Compound & Case & Theory & Remark & Result \\
\hline
amorphous SiO2 with 4.1 F per nm² & ligand transfer F* + B(CH3)3 → CH3* + BF(CH3)2, which hands CH3 to a top Si atom (originally bonded to 3 O and 1 F), 1.45 nm² cell & ωB97M-V//r2SCAN+rVV10 & not checked against measurements; one patch of a glass that a learned potential made; the surface is metastable, as it has a lower form & pre-reaction adsorption energy, negative for a bound state -0.50 eV; ΔE (separated reactants → separated products) -0.21 eV; energy of the adsorbed products relative to the separated reactants, before desorption -0.70 eV; desorption energy of the gaseous reaction product 0.49 eV \\
(0001) surface of α-Al2O3, hydroxylated with 15.3 bridging OH per nm² & reaction O-H* + SiMe2(OMe)2 → O-SiMe2(OMe)* + MeOH (first ligand exchange), 1.37 nm² cell & HSE06-D3(BJ)//r2SCAN+rVV10 & not checked against measurements & adsorption energy prior to reaction (negative values indicate binding) -0.90 eV; reaction energy with reactants and products at infinite separation -0.27 eV; reaction energy from separated reactants to separated products at the most favorable site found -0.40 eV; energy of reaction with all products still adsorbed, relative to the isolated reactants -0.96 eV; ΔE for desorption of the volatile product 0.69 eV \\
β-Si3N4(0001) with 6.0 NH2 and 6.0 NH per nm² & reaction N-H* + SiMe2(OMe)2 → N-SiMe2(OMe)* + MeOH (first ligand exchange), 1.50 nm² cell & RPBE//r2SCAN+rVV10 & not checked against measurements & adsorption energy prior to reaction (negative values indicate binding) 0.20 eV; reaction energy with reactants and products at infinite separation 0.70 eV; energy of reaction with all products still adsorbed, relative to the isolated reactants 0.81 eV; ΔE for desorption of the volatile product -0.11 eV \\
Ge(111):H (1 H per top Ge) & etch step F2(g) → F (on a further Ge) + F (on the site's neighbour Ge and the site's own Ge), with the surface's Ge-Ge (the named bond) parted (the first reaction of F2 near the Ge-Ge back bond of (*Ge)2GeF2; once the site has reacted with 1 HF), 1.25 nm² cell & rev-vdW-DF2//r2SCAN+rVV10 & not checked against measurements & pre-reaction adsorption energy (negative = favorable) -0.14 eV; product energy relative to the separated reactants -4.43 eV \\
Si(100)-(2×1):H (one H per dimer atom) & reaction Si-H* + Zr(NMe2)4 → Si-NMe2* + ZrH(NMe2)3 (ligand's swap with surface hydrogen), 1.18 nm² cell & rev-vdW-DF2//r2SCAN+rVV10 & not checked against measurements & adsorption energy prior to reaction (negative values indicate binding) -0.69 eV; reaction energy with reactants and products at infinite separation 0.40 eV; energy of reaction with all products still adsorbed, relative to the isolated reactants -0.59 eV; ΔE for desorption of the volatile product 0.99 eV \\
(-111) surface of monoclinic HfO2, hydroxylated with 2.3 terminal and 2.3 bridging OH per nm² & reaction O-InMe2* + H2O → O-InMe(OH)* + CH4 (co-reactant's ligand exchange; following O-H* + InMe3 → O-InMe2* + CH4; the grafted In is bonded to one O and one OH of the surface), 1.31 nm² cell & rev-vdW-DF2//r2SCAN+rVV10 & not checked against measurements & adsorption energy prior to reaction (negative values indicate binding) -1.26 eV; reaction energy with reactants and products at infinite separation -1.53 eV; energy of reaction with all products still adsorbed, relative to the isolated reactants -1.76 eV; ΔE for desorption of the volatile product 0.22 eV \\